First-principles data

* BaTe2 in C2/c: r²SCAN+rVV10 shifted to the HSE06 gap n(589 nm) 2.01
* Cr2MgO10P2 in P-1, No. 2: r²SCAN+U shifted to the HSE06 gap n(589 nm) 1.90